| compound | space group | system | functional | remark | result |
|---|---|---|---|---|---|
| CuZnGaSe$_3$ | Cm | n-type conduction | r²SCAN with spin–orbit coupling | The undoped crystal's own electrons and holes change the coefficient by 10 μV/K or more up to 10¹⁸ per cm³ at 600 K and up to 10¹⁸ at 900 K, and the second set's often at heavier doping and lower temperature too. Those values hang on the gap, and on giving electrons and holes the same relaxation time. r2SCAN usually makes a gap too narrow. HSE06 gives these bands a gap of 1.17 eV | maximum power factor per unit relaxation time (PF/τ) for Seebeck magnitudes ≥ 100 μV/K at 300 K 1.1 ×10¹⁰ W/(m K² s); maximum power factor per unit relaxation time (PF/τ) for Seebeck magnitudes ≥ 100 μV/K at 600 K 3.2 ×10¹⁰ W/(m K² s) |
| MnTaWO6 | P42nm | - | r²SCAN+U | - | highest phonon frequency ω$_{max}$ 869 cm⁻¹; phonon band centre 358 cm⁻¹; θ$_D$ (from mean phonon frequency) 687 K; maximum phonon gap 39 cm⁻¹; energy of zero-point lattice vibrations 66.6 meV atom⁻¹; constant-volume specific heat (Cv, 298 K) 0.333 J/g·K |
| Na6CoSe4 | P63mc | at 300 K | r2SCAN | - | grain-interior phonon thermal conductivity parallel to a at 100 nm grain size 0.84 W/(m K); intragranular κ$_{lat}$ along the b axis (grain size 100 nm) 0.84 W/(m K); c-axis κ$_{ph}$ within one 100 nm crystallite 0.94 W/(m K) |
| ThWO$_4$(TeO$_3$) | P2$_1$/c | at 600 K | r2SCAN | - | cubic-to-harmonic force ratio in percent at classical thermal displacements 19; percent of heat-carrying phonon scattering due to four-phonon processes 16; 100 × κ$_C$/(κ$_P$ + κ$_C$) 48 |
| SrSnS$_3$ | Pnma | at 300 K | r2SCAN | - | wavenumber below which modes carry 50% of the heat in a polycrystal with 100 nm grains 59 cm⁻¹; wavenumber below which modes carry 90% of the heat in a polycrystal with 100 nm grains 143 cm⁻¹ |
| alpha-chromium phosphate | - | - | r²SCAN+U and HSE06 | - | wavenumber ν̃ of the most intense IR line 1171 cm⁻¹; absolute infrared intensity of the most intense band 1132 km/mol; total IR intensity 5326 km/mol; highest LO frequency of the IR-active modes 1295 cm⁻¹ |
| Tb3WO6(BO3) | P63 | at 300 K | r2SCAN | - | median mean free path of heat-carrying phonons 27 nm; median heat-carrier speed 2.7 km/s; median heat-carrier lifetime 8.8 ps |
| CaPd$_2$As$_2$ | I4/mmm | - | r2SCAN | - | phonon energy ħω below which 50% of the resistivity ρ(77 K) arises 6.7 meV |
| SrTeSe$_2$ | Pmn2$_1$ | - | r²SCAN and r²SCAN+rVV10 | signs depend on the cell's orientation | ionic contribution to the Pockels coefficient r$_{33}$ -28.7 pm/V; ionic contribution to the Pockels coefficient r$_{13}$ -26.5 pm/V; ionic contribution to the Pockels coefficient r$_{51}$ -17.3 pm/V; ionic contribution to the Pockels coefficient r$_{23}$ 9.01 pm/V; ionic contribution to the Pockels coefficient r$_{42}$ -1.65 pm/V |
| TlPt$_2$S$_3$ | P$\bar{3}$m1 | at 600 K | r2SCAN | - | wavenumber below which modes carry 50% of the heat in a polycrystal with 100 nm grains 75 cm⁻¹; wavenumber below which modes carry 90% of the heat in a polycrystal with 100 nm grains 169 cm⁻¹ |
| YSiF$_7$ | P2$_1$ | - | r2SCAN | - | P$_s$ 15.7 μC/cm²; upper-bound estimate of the polarization reversal barrier E$_b$ 11.8 meV atom⁻¹; upper bound on the polar well depth 11.8 meV atom⁻¹; upper limit on the intrinsic ferroelectric switching field E$_{sw}$ 14.9 MV/cm; excess energy of the non-polar reference phase over the polar crystal 11.8 meV atom⁻¹ |
| Mg2InPN4 | Pmn21 | at 600 K | r2SCAN | - | median mean free path of heat-carrying phonons 140 nm; median heat-carrier speed 3.9 km/s; median heat-carrier lifetime 28 ps |
| Cs$_3$Ca$_2$MgCl$_9$ | P$\bar{3}$m1 | - | r²SCAN+rVV10 | - | per-axis rms displacement of Cs atoms from equilibrium at 298 K 0.154 angstrom; per-axis rms displacement of Ca atoms from equilibrium at 298 K 0.101 angstrom; per-axis rms displacement of Mg atoms from equilibrium at 298 K 0.106 angstrom; per-axis rms displacement of Cl atoms from equilibrium at 298 K 0.155 angstrom |
| orthorhombic perovskite terbium orthoferrite | - | at 600 K | r²SCAN+U | - | lattice contribution to the thermal conductivity 3.0 W/(m K); κ$_L$ (isotopically pure) 3.0 W/(m K); κ$_L$ at 100 nm grain size 2.4 W/(m K); lattice component of thermal diffusivity 0.87 mm²/s; constant-volume heat capacity 3.43 MJ/(m³ K); specific-heat-weighted anharmonic phonon linewidth in percent of frequency 5.4 |
| RbAu(SO$_4$)$_2$ | P$\bar{1}$ | n-type conduction | HSE06 with spin–orbit coupling | The electrons are so heavy that they may hop rather than move in bands, which the calculation assumes | S at carrier concentration 1e+18 cm⁻³ and T = 300 K -797 μV K⁻¹; S at carrier concentration 1e+19 cm⁻³ and T = 300 K -599 μV K⁻¹; S at carrier concentration 1e+20 cm⁻³ and T = 300 K -400 μV K⁻¹; S at carrier concentration 1e+21 cm⁻³ and T = 300 K -200 μV K⁻¹ |
| Sc$_2$TeO$_6$ (scandium tellurate) | P321 | holes | HSE06 with spin–orbit coupling | The holes are so heavy that they may hop rather than move in bands, which the calculation assumes | S at carrier concentration 1e+18 cm⁻³ and T = 600 K 831 μV K⁻¹; S at carrier concentration 1e+19 cm⁻³ and T = 600 K 633 μV K⁻¹; S at carrier concentration 1e+20 cm⁻³ and T = 600 K 435 μV K⁻¹; S at carrier concentration 1e+21 cm⁻³ and T = 600 K 239 μV K⁻¹ |